{"compound": "wurtzite AlN", "system": "defect pair of Li on the Al site and S on the N site, charge +1, spin 1, about Cs symmetry, nucleus: N with 4 Al at 1.88 to 1.90 Å, 2.91 Å from the atom with the most spin, mean of 2 alike", "method": "DD-PBE0 on HSE06 geometries", "isotropic ¹⁴N hyperfine coupling a [MHz]": 1.40, "axial ¹⁴N hyperfine coupling b (A∥ = a + 2b) [MHz]": 1.24, "quadrupole coupling eQVzz/h of ¹⁴N [MHz]": 0.12, "net spin on the atom (in its Voronoi cell) [electrons]": 0.041}
{"compound": "a-InZnO (In:Zn = 2:1)", "system": "O atom (bonded to 4 In at 2.05 to 2.29 Å), melt-quench model no. 3, without defects", "method": "HSE06 on r2SCAN geometries", "remark": "such values missed their lab check; a learned potential made the glass", "quadrupole coupling C_Q of ¹⁷O [MHz]": -2.88}
{"compound": "monoclinic HfO2", "space_group": "P21/c", "system": "C on O's site next to interstitial Li, charge -1, on the O site with 4 Hf at 2.14 to 2.25 Å", "method": "r2SCAN", "Bader charge of O (one atom 4.2 Å from the defect's centre) [e]": -1.30, "Bader charge of O (one atom 5.2 Å from the defect's centre) [e]": -1.30}
{"compound": "an O vacancy near the interface of amorphous Al2O3 on β-Ga2O3(-201)", "system": "1.1 Å into the β-Ga2O3 from interface 1, at a site bonded to 3 Ga, Fermi level at the VBM of β-Ga2O3, against O2 molecules", "method": "HISS", "remark": "one site in one model; not checked against measurements", "formation energy (charge +1) [eV]": 1.97, "formation energy (charge 0) [eV]": 4.67}
{"compound": "Cl-modified TiN(100) (2.8 Cl nm⁻² added to the bare surface)", "system": "recoil ejection of TiCl from the surface, 8.573 eV center-of-mass recoil of TiCl along the outward normal, with its Ti atom 2.31 Å below the highest atom and 5 Ti-N bonds to the substrate, cell area 0.71 nm², T = 0 K, one trajectory", "method": "r2SCAN molecular dynamics", "kinetic energy of the TiCl along the normal (at 162.96 fs) [eV]": 0.42}
{"compound": "α-Al₂O₃ (0001) (hydroxylated, bridging OH: 15.3 nm⁻²)", "system": "C atom (in C4H10AlO3; bonded to 3 H and C) of the adsorbed product of the step O-AlEt2* + O3 → O-AlEt(CH2CH2-OOOH)* (earlier: AlEt3 monomer binds at O-H and loses Et as C2H6), coverage = 0.73/nm2", "method": "r2SCAN on r2SCAN+rVV10 geometries", "remark": "the product may have lower forms", "Bader charge of C (ground state) [e]": 0.06, "Bader charge of C (with the core hole, counting its charge) [e]": -1.08, "adsorbate's gain of Bader electrons with the core hole (which overstates the charge transfer)": 0.08}
{"compound": "zinc-blende AlP", "space_group": "F-43m, cubic", "system": "B on the P site, neutral charge state, spin moment 2 μB, defect density 1×10²⁰ cm⁻³", "method": "r2SCAN + T-matrix and Boltzmann transport", "remark": "this method missed its lab check; leaves out scattering by the defect's spin or reorientation; rough, as its electronic state depends on the k-points", "mean phonon-defect scattering rate from the force-constant change alone (1 THz) [ns⁻¹]": 0.57, "mean phonon-defect scattering rate from the force-constant change alone (1.5 THz) [ns⁻¹]": 4.6, "mean phonon-defect scattering rate from the force-constant change alone (2 THz) [ns⁻¹]": 31, "mean phonon-defect scattering rate from the force-constant change alone (3 THz) [ns⁻¹]": 130, "mean phonon-defect scattering rate from the force-constant change alone (4 THz) [ns⁻¹]": 64, "mean phonon-defect scattering rate from the force-constant change alone (6 THz) [ns⁻¹]": 58}
{"compound": "polar orthorhombic (Pca21) HfO2 with Lu on 6.25% of the cation sites and compensating vacancies on 1.56% of the O sites", "system": "(001) film at 0% biaxial strain, one quasi-random Hf30Lu2O63 cell, uniform polarization reversal through the tetragonal structure", "method": "LDA", "remark": "the same calculation in r2SCAN+rVV10 missed its lab check; real films switch at far lower fields", "intrinsic coercive field from the path's steepest slope (forward) [MV/cm]": 14.3, "intrinsic coercive field from the path's steepest slope (backward) [MV/cm]": 13.7}
{"compound": "Co(0001) (clean surface)", "system": "ordered monolayer of the phosphonic acid C18H39O3P (R-PO(OH)2 → RPO3H* + ½ H2, R = octadecyl), 4.76 molecules per square nanometre, with 1 in the computational cell", "method": "rev-vdW-DF2", "remark": "not checked against measurements", "reaction energy per molecule (from the uncoated surface and the gas, negative if favourable) [eV]": -3.15, "reaction energy per area (from the uncoated surface and the gas, negative if favourable) [eV/nm²]": -15.0, "work function of the uncoated surface [eV]": 5.23}
{"compound": "InAs", "space_group": "F-43m, cubic", "system": "tensile axis [100], superimposed isotropic tension held at 2 GPa, remaining stresses relaxed, with the hydrostatically expanded crystal as the stress and strain reference", "method": "r2SCAN", "strain enthalpy (at 1% tensile strain) [meV/atom]": 0.5, "strain enthalpy (at 2.5% tensile strain) [meV/atom]": 2.9, "strain enthalpy (at 5% tensile strain) [meV/atom]": 12.0, "strain enthalpy (at 7.5% tensile strain) [meV/atom]": 27.2, "strain enthalpy (at 10% tensile strain) [meV/atom]": 48.8, "strain enthalpy (at 12.5% tensile strain) [meV/atom]": 76.5}
{"compound": "bare InP(110) slab", "system": "recoil ejection of P from the surface, one trajectory with 6.791 eV imparted along the outward normal to P lying 0.01 Å below the uppermost atom and held to the surface by 3 P-In bonds, 1.47 nm² surface cell at 0 K", "method": "r2SCAN molecular dynamics", "magnetic moment within the P's atomic spheres (at 100.95 fs) [μB]": 1.18}
{"compound": "beta-Si3N4", "space_group": "P63/m", "system": "B on Si's site next to C on Si's site, net spin 1 μB at charge 0 and 0 μB at charge -1, in a metastable form at charge 0", "method": "r2SCAN", "remark": "the pair isn't bound at some charges; from an extrapolated curve; such barriers missed their lab check, and real ones can be far lower", "classical capture barrier from the configuration-coordinate curves (hole capture at charge -1) [eV]": 0.00, "Marcus capture barrier (hole capture at charge -1) [eV]": 0.01}